compound & space group & case & method & result \\
\hline
Au2In2SnSb & P-4m2 & Ge substituting for Sb, 1 in 4 & LDA & density of states within about 0.4 eV of the Fermi level 0.414 states/eV per atom \\
Mo4TaS10 & Cm, No. 8 & neutral missing sulfur atom (site 5 of 10), 30-atom cell & HSE06+D3(BJ) & density of states within about 0.4 eV of the Fermi level 0.177 states/eV per atom \\
SnIr2Sc3 & P4/mmm, No. 123 & neutral oxygen in an interstitial position, 24-atom cell & HSE06 & density of states within about 0.4 eV of the Fermi level 0.276 states/eV per atom \\
Ni3Mg2As & R-3m, No. 166 & - & LDA & density of states within about 0.4 eV of the Fermi level 0.505 states/eV per atom \\
HfNbN2 & Pbcm & neutral Hf-on-Nb antisite, 32-atom cell & r2SCAN & density of states within about 0.4 eV of the Fermi level 0.299 states/eV per atom \\
Sc5Sb4Te & I4/mmm & - & r2SCAN & density of states within about 0.4 eV of the Fermi level 0.301 states/eV per atom \\
InAlScTe4 & Imma, No. 74 & - & r2SCAN & density of states within about 0.4 eV of the Fermi level 0.353 states/eV per atom; energy of mixing from ScIn2Te4 and ScAl2Te4 in the Imma structure -5.011 meV/atom \\
ZnPtIrSc & F-43m, No. 216 & - & rVV10 & density of states within about 0.4 eV of the Fermi level 0.371 states/eV per atom \\
Ga3AuPd4Sr2 & P-4m2, No. 115 & zinc incorporated on the gallium sublattice (5-fold site), 6.67% Zn & r2SCAN & density of states within about 0.4 eV of the Fermi level 0.417 states/eV per atom \\
Ag12InAu3 & Fmm2 & - & r2SCAN & density of states within about 0.4 eV of the Fermi level 0.257 states/eV per atom; energy of mixing from Ag3In and Ag3Au in the Pmmn structure 0.559 meV/atom \\
PdCu5 & Cmmm & Zn substituting for Pd, 25% Zn & HSE06 & density of states within about 0.4 eV of the Fermi level 0.217 states/eV per atom \\
Ga2CuRh4Y & P4/mmm, No. 123 & cadmium incorporated on the gallium sublattice (14-fold site), 1 in 8 & HISS & density of states within about 0.4 eV of the Fermi level 0.318 states/eV per atom \\
TaIrSi & Pnma & - & HSE12s & density of states within about 0.4 eV of the Fermi level 0.188 states/eV per atom \\
Ag16Ca6N & Im-3m, No. 229 & - & vdW-DF-cx & density of states within about 0.4 eV of the Fermi level 0.373 states/eV per atom \\
AlRu2Ta3 & P4/mmm, No. 123 & neutral missing ruthenium atom, 24-atom cell & HSEsol & density of states within about 0.4 eV of the Fermi level 0.519 states/eV per atom \\
CuTi3 & Pm-3m, No. 221 & - & AM05 & density of states within about 0.4 eV of the Fermi level 1.494 states/eV per atom \\
BiAu7 & Fm-3m, No. 225 & antimony incorporated on the bismuth sublattice, 1 in 4 & PBEsol & density of states within about 0.4 eV of the Fermi level 0.337 states/eV per atom \\
Sc2YN & R-3m, No. 166 & neutral missing yttrium atom, 36-atom cell & HSE06 & density of states within about 0.4 eV of the Fermi level 0.726 states/eV per atom \\
AlIn2N2P & C2, No. 5 & - & r2SCAN & density of states within about 0.4 eV of the Fermi level 0.078 states/eV per atom \\
AlPt6Mg5 & Immm, No. 71 & iron incorporated on the platinum sublattice (13-fold site), 1 in 12 & LDA & density of states within about 0.4 eV of the Fermi level 0.347 states/eV per atom; spin polarisation near the Fermi level -30.62 %; net spin moment of the cell 2.09 μB; largest spin moment on one atom 2.340 μB \\
Al4Ni2IrRu & R-3m, No. 166 & - & PBEsol & density of states within about 0.4 eV of the Fermi level 0.472 states/eV per atom \\
Zr5C3Sn2 & P-1, No. 2 & neutral missing zirconium atom (site 3 of 3), 30-atom cell & r2SCAN & density of states within about 0.4 eV of the Fermi level 0.316 states/eV per atom \\
NbIr & Pmma & - & vdW-DF-cx & density of states within about 0.4 eV of the Fermi level 0.862 states/eV per atom \\
Fe2YGe2 & I4/mmm, No. 139 & - & r2SCAN & density of states within about 0.4 eV of the Fermi level 0.662 states/eV per atom; spin polarisation near the Fermi level -35.81 %; largest spin moment on one atom 2.383 μB \\